PET-MAD-S 1.6 (machine-learned potential) run on MgZr2N (No. 160) finished: formation enthalpy = -1.0 eV/atom
hybrid DFT (HSE06) run on ordered GaAs0.8Sb0.2(100) surface (No. 82), 4.5 Å film finished: calculated band gap = 0.0 eV
OFR2 run on PdNiGe (P4/nmm), Pb substituting for Ni, 1 in 8 finished: N(E) within ~0.4 eV of EF = 0.466 states/eV per atom
HISS run on HfCo4As2(100) surface (No. 136), 10.4 Å film (remark: doubtful: it includes the strain energy of another functional's geometry) finished: surface energy = 1.2 J/m^2
SOGGA run on NiAgAl2 (P4/mmm) finished: N(E) within ~0.4 eV of EF = 0.269 states/eV per atom
SCAN+rVV10 run on Hf2TiPd4As4 (Pm), Si substituting for As (next to 2 Hf, 4 Pd and 1 Ti), 1 in 16 finished: substitution energy = 0.4 eV
hybrid DFT (HSE06) run on SrFeN2, (110)-cut slab, about 9 Å thick (on the ordered crystal's own axes), with As for the outermost N finished: calculated band gap = 0.0 eV
hybrid DFT (HSE06) run on wadsleyite (Mg2SiO4), Zn_Si defect, 1 in 4 finished: calculated largest spacing between adjacent energy levels near the Fermi level = 4.047 eV, calculated energy of the lowest unoccupied state relative to the highest occupied state = 1.633 eV, cell spin magnetic moment = 2 μB, highest spin moment of any atom = 0.543 μB [observed: undoped Mg2SiO4 (forsterite, Pnma): band gap 8.7 eV (300 K, normal-incidence specular reflectance)]
rev-vdW-DF2 run on GeP (No. 164), two-dimensional (2D) nanosheet, 2 layers finished: energy of cleavage = 0.4 J/m^2
r2SCAN+D3(BJ)-ATM run on CaSiN2 (No. 33), P_N defect (site 1 of 2), 1 in 16 finished: substitution energy = 2.5 eV
DFT (r2SCAN) run on MgZn5SSe5 (No. 8), Li_Zn defect (site 1 of 5), 1 in 15 finished: substitution energy = 0.4 eV
hybrid DFT (HSE06) run on Ga4AlN3P2(100) surface (No. 5), 7.7 Å film (remark: doubtful: the cells may differ in a second way, such as a distortion that only some of them made, so their differences needn't come from the stated change) finished: electron affinity (EA) = 4.5 eV
DFT (r2SCAN) run on Y3InS(100) surface (No. 63), 3.9 Å film finished: surface energy = 1.2 J/m^2
PBEsol+DMFT run on PbMnBr4 (P2/m) finished: calculated band gap = 3.6 eV
DFT (r2SCAN) run on Ga6P3As2Sb (Pmm2) finished: unit-cell edge length a = 3.985 Å, b lattice parameter = 3.986 Å, unit cell dimension c = 16.90 Å
DFT (r2SCAN) run on ordered In0.25Ga0.125Al0.625N (No. 8), Ge_In defect (site 1 of 2), 1 in 4 finished: unit-cell edge length a = 11.79 Å, b lattice parameter = 3.202 Å, unit cell dimension c = 11.11 Å, mean distance between the dopant and its 4 nearest neighbours = 1.889 Å, ΔV/V (per-atom volumes) = -1.374 %